DFT results

Task: estimate the r2SCAN-D4//ωB97X-D3(BJ) result for gaseous AlMeCl (name: chloro(methyl)aluminium).
Answer: AIE 7.06 eV

Q: What does DFT-LDA give for the 8-formula-unit anatase TiO₂ cell containing 1 substitutional N_O and 1 interstitial H_i (lowest arrangement found, stress-free, space group Cm, the ideal anatase cell's axes a ≤ b, single domain at 0 K and fixed strain) (remark: the same calculation in r2SCAN+rVV10 missed its lab check)?
A: The b-axis large-signal dielectric constant κ for a ±1 MV/cm field swing is 53.1, the induced dielectric polarization P_ind (E ∥ b, 1 MV/cm) is 4.61 μC cm⁻² and the energy storage density at 1 MV/cm along b is 2.29 J/cm³.

Task: estimate the HSE06 hybrid DFT result for a threefold-coordinated Si atom with one dangling bond and three C neighbours, near the interface between Al₂O₃ and 4H-SiC(0001) (0.8 Å into the 4H-SiC from interface 1, the Si face, (0001), of 4H-SiC against Al2O3, total charge +1, reaction: Si-H → bare Si + H in a nearby bond) (remark: one path at one site in one model; this method missed its lab check).
Answer: energy of the transition state relative to the neutral passivated site alone and a hole at the valence edge of 4H-SiC 2.30 eV

Q: What does rev-vdW-DF2 give for CH₃C(CH₂)OH on Co/Si-terminated CoSi₂(110) (remark: this method missed its lab check)?
A: The adsorption energy E_ads (negative = bound) is -1.28 eV and the E_form (ref. CH₄(g), H₂O(g), H₂(g)) is 2.07 eV.

Q: What does r2SCAN+rVV10 give for a β-Ga₂O₃(001) slab in vacuum (6 cation layers, bulk space group C2/m) (indexed on a 12.2 × 3.0 × 5.8 Å cell, at +2% biaxial strain, bare) (remark: not checked against measurements)?
A: The in-plane stress along the 3.10 Å cell edge in the bulk crystal at the same strain (tensile positive) is 8.29 GPa, the bulk stress σ_yy at the same strain (y in-plane and perpendicular to the 3.10 Å cell edge, tension positive) is 5.57 GPa, the magnitude of the in-plane shear component of the bulk stress tensor at the same strain (x along the 3.10 Å cell vector) is 0.00 GPa, the diagonal component of the surface stress tensor along the 3.10 Å cell edge (tension positive) is -7.62 N/m, the in-plane surface stress normal to the 3.10 Å lattice vector (positive = tensile) is -0.57 N/m and the magnitude of the surface shear stress along the 3.10 Å cell edge is 0.02 N/m.

Task: estimate the detailed balance with unit sticking on r2SCAN+rVV10//rev-vdW-DF2 result for surface-bound I2 on aluminum-terminated Al₃Ta(110) (remark: the same calculation in rev-vdW-DF2 missed its lab check on binding energies; some starts fell apart, so it may be short-lived).
Answer: lg(k_des/s⁻¹) at T = 200 °C 0.0, lg(k_des/s⁻¹) at T = 300 °C 2.6 and lg(k_des/s⁻¹) at T = 400 °C 4.4

Q: What does harmonic transition-state theory on r2SCAN+rVV10//rev-vdW-DF2 give for the reaction Ru(chd)(CO)3* → Ru(chd)(CO)2* + CO* on Al-terminated RuAl(100) (chd: 1,3-cyclohexadiene) (remark: the same calculation in rev-vdW-DF2 missed its lab check on barriers; DFT didn't follow the whole path)?
A: The log10(k_rev/s⁻¹) at 300 °C, per site at unit coverages is -3.8 and the log10 γ at 300 °C, γ = reaction probability per gas-surface collision is -0.1.

Q: What does HISS give for oxygen vacancy occupied by two hydrogen atoms in low-density amorphous InGaZnO₄ (5.24 g/cm³) (Fermi level at the conduction band minimum, against ½O2 and ½H2) (remark: a learned potential made the glass; not checked against measurements)?
A: The σ(E_f) over sites, q = +2 is 0.35 eV and the σ(E_f) over sites, q = 0 is 0.36 eV.

Task: estimate the PBE0-D3(BJ) result for the gas-phase reaction TiCl3(iPr-amd) → TiCl3 + iPr-amd (iPr-amd: N,N'-diisopropylacetamidinato) (remark: not checked against measurements).
Answer: bond-breaking enthalpy at 298 K 336.6 kJ mol⁻¹ and reaction entropy change at 298 K, 1 bar 204 J/(mol K)

Q: What does ωB97M-V//ωB97X-D3(BJ) give for the fragmentation of an isolated Sn(SiH₃)₄ molecule into Sn(SiH₃)₃⁻ and SiH₃ upon electron attachment (remark: not checked against measurements)?
A: The 0 K thermochemical limit for the reaction is 0.17 eV.

Q: What does DFT (PBEsol) give for the band of the bend of CH bonded to two C (mixed with the bend of OH bonded to two Al and Hf; the 5th highest in wavenumber of 7 such; one mode per cell) at the reacting site after the step O-H* + Hf(MeCp)2Me(OMe) → O-Hf(MeCp)2(OMe)* + CH4 on hydroxylated α-Al2O3(0001), with 15.3 bridging OH per nm² (1.4 nm² cell) (remark: not checked against measurements; the product may have lower forms)?
A: The surface-normal component of the infrared intensity per cell is 0.5 km/mol.

Task: estimate the LAK ΔSCF on r2SCAN geometries result for a Ti atom (bonded to 5 N at 2.05 to 2.15 Å and 1 O at 2.16 Å; bonded to the added O; in the electrode's outer plane) at interstitial O (2.1 Å into the monoclinic HfO2(010) from the electrode's outer plane) in a stack of monoclinic HfO2(010) between TiN(001) electrodes (remark: atoms' shifts narrowly missed their lab check; one small model of the interface; the stack has a lower, rebuilt form; includes a wider rearrangement of the stack; atoms move off their sites).
Answer: defect-induced shift in the Ti 2p binding energy of the same atom -0.03 eV

Task: estimate the rev-vdW-DF2 result for Ru(hfac)2 adsorbed on Ru(0001) (hfac: hexafluoroacetylacetonate).
Answer: total net Bader charge summed over the adsorbate atoms -2.05 e, Δφ on adsorption at 1.59 nm² per adsorbate 0.16 eV and ω_max of the adsorbate (harmonic) 3068 cm-1

Q: What does ωB97M-V/SMD//B3LYP-D4 give for the breaking of the Si–O linkage by the HF₂⁻ ion in water for phosphosilicate glass modeled as the Si(OH)₃-OPO(OH)₂ cluster (3 further explicit waters, etchant at 1 mol/L, associative path) (remark: this method missed its lab check)?
A: The ΔG(separated reactants → reactant complex) at 25 °C is -22.0 kJ mol⁻¹, the ΔG(separated reactants → TS1) for Si-F formation with 2 H transfers at 25 °C is 3.3 kJ mol⁻¹, the ΔG_IM relative to the sum of the isolated reactants (adduct intermediate, T = 25 °C) is -35.9 kJ mol⁻¹, the relative free energy of TS2 at 25 °C (Si-O cleavage, separated reactants taken as zero) is -10.3 kJ mol⁻¹ and the relative free energy of the product complex (PC) at 25 °C, with the sum of the isolated reactants set to zero is -31.8 kJ mol⁻¹.

Task: estimate the transition-state theory with Eckart tunneling on r2SCAN-D4//ωB97X-D3(BJ) result for the metathesis reaction WF₆ + BCl₃ → WClF₅ + BCl₂F in the gas phase (remark: not checked against measurements).
Answer: log10 rate constant (cm3 molecule-1 s-1, 100 °C, high-P limit) -24.5, log10 rate constant (cm3 molecule-1 s-1, 200 °C, high-P limit) -22.2, log10 rate constant (cm3 molecule-1 s-1, 300 °C, high-P limit) -20.7 and log10 rate constant (cm3 molecule-1 s-1, 400 °C, high-P limit) -19.7

Task: estimate the r2SCAN meta-GGA result for vacancy-mediated Si diffusion in cubic molybdenum (Mo) in Im3̄m (on Mo's site, paired with a vacancy of Mo) (remark: this method missed its lab check on differences between solutes).
Answer: activation energy of diffusion with equilibrium vacancies 4.32 eV and E_a for diffusion at constant c_v 1.21 eV